Simulation summary

Crystal, Space group, System, Method, Remark, Result
cubic Ir, "Fm-3m, #225", "randomly distributed Cu_Ir substitutional defects, 5.8 defects per 100 lattice sites", DFT (PBEsol), -, density of states at the Fermi level 0.92 states/(eV atom)
tetragonal Al3Ti, "I4/mmm, #139", "carbon atoms inserted at random interstitial positions, D0₂₂ structure, 6.2 defects per 100 lattice sites", LDA on PBEsol geometries, -, density of states at the Fermi level 0.35 states/(eV atom)
cubic Cu, "Fm-3m, #225", "randomly distributed Zr_Cu substitutional defects, 2.9 defects per 100 lattice sites", DFT (PBEsol), -, density of states at the Fermi level 0.34 states/(eV atom)
cubic Al3Sc, "Pm-3m, #221", "randomly distributed Ge_Al substitutional defects, 4% of Al sites, equivalent to 2.9 per 100 total lattice sites", LDA on PBEsol geometries, -, density of states at the Fermi level 0.36 states/(eV atom)
cubic Nb, "Im-3m, #229", "freestanding 1.17-nm-thick (110)-oriented thin film, thickness: 5 atomic layers, adsorbate: O (ordered, top side only), coverage: 6.4 atoms/nm²", r2SCAN meta-GGA, -, density of states at the Fermi level (per atom of the conductor) 1.26 states/(eV atom)
tetragonal TaAs, "I4_1md, #109", "freestanding 0.59-nm-thick (001)-oriented thin film, 4 atomic layers thick, inequivalent surfaces, Ta-terminated top covered by an ordered fluorine overlayer at 8.4 atoms nm⁻²", PBEsol + non-self-consistent spin-orbit coupling on rescaled r2SCAN geometries, -, density of states at the Fermi level (per atom of the conductor) 0.617 states/(eV atom)
cubic PtAl2, "Fm-3m, #225", "randomly distributed Pt vacancies, 17% of Pt sites, equivalent to 5.8 per 100 total lattice sites", r2SCAN on PBEsol geometries, -, density of states at the Fermi level 0.38 states/(eV atom)
Ru, P63/mmc, "randomly placed Mg atoms on Ru sites, 12.0 per 100 lattice sites", r2SCAN on PBEsol geometries, -, density of states at the Fermi level 0.83 states/(eV atom)
Ni2Si, Pnma, "randomly placed F atoms on Ni sites, 6.2 per 100 lattice sites, or 9% of the Ni sites", LDA on PBEsol geometries, many defects may have changed form on relaxing, density of states at the Fermi level 0.40 states/(eV atom)
cubic HfN, "Fm-3m, #225", "unsupported nanowire of diameter 0.61 nm with its axis along [111], made, 20 atoms/cell, cell formula Hf10N10", PBEsol on rescaled r2SCAN geometries, partly reconstructed from the ideal cut; another spin state competes, "density of states at the Fermi level (broadened, with the Fermi level inside its gap) 0.0244 states/(eV atom)"
cubic RuAl, "Pm-3m, #221", "anti-site disordering, long-range order parameter S = 0.75 (S = 1 fully ordered, S = 0 fully random), ferromagnetic starting moments", r2SCAN on PBEsol geometries, this functional tends to overestimate metals' moments, density of states at the Fermi level 0.42 states/(eV atom); energy above the perfect crystal 0.126 eV/atom
cubic Al, "Fm-3m, #225", "randomly distributed As_Al substitutional defects, 2.9 defects per 100 lattice sites", DFT (PBEsol), -, density of states at the Fermi level 0.41 states/(eV atom)
hexagonal MoP, "P-6m2, #187", "freestanding 0.65-nm-thick (11-20)-oriented thin film, thickness: 4 atomic layers, adsorbate: H (ordered, top side only), coverage: 5.6 atoms/nm²", r2SCAN meta-GGA, "magnetic here, unlike the bulk, perhaps spuriously; functionals differ widely on its moments", density of states at the Fermi level (per atom of the conductor) 0.471 states/(eV atom)
Ru65Zr35 as a non-crystalline solid, -, generated by melt quenching, DFT (PBEsol), a learned potential made the glass, density of states at the Fermi level 0.93 states/(eV atom)
NbAs, I41md, "free-standing 0.68 nm thick (112) film, 6 atomic layers, unlike faces with the top one Nb-terminated, with 3.2 H atoms/nm² adsorbed in an ordered layer on the top face", PBEsol on rescaled r2SCAN geometries, functionals differ widely on its moments, density of states at the Fermi level (per atom of the conductor) 1.06 states/(eV atom)
tetragonal W2N, "I4_1/amd, #141", "freestanding 0.21-nm-thick (100)-oriented thin film, 1 monolayer", RPBE on rescaled r2SCAN geometries, -, density of states at the Fermi level 0.945 states/(eV atom)
tetragonal CuAl2, "I4/mcm, #140", "randomly distributed Ga_Al substitutional defects, 37% of Al sites, equivalent to 24.8 per 100 total lattice sites", DFT (PBEsol), -, density of states at the Fermi level 0.31 states/(eV atom)
trigonal Ta2N, "P-3m1, #164", "unsupported nanowire of diameter 0.47 nm with its axis along [2-1-10], made, 4 atoms/cell, cell formula Ta2N2", RPBE on rescaled r2SCAN geometries, -, "density of states at the Fermi level (broadened, with the Fermi level inside its gap) 0.510 states/(eV atom)"
tetragonal Ru2Al3, "I4/mmm, #139", "freestanding 1.09-nm-thick (110)-oriented thin film, thickness of 5 atomic planes", PBEsol on rescaled r2SCAN geometries, -, density of states at the Fermi level 0.460 states/(eV atom)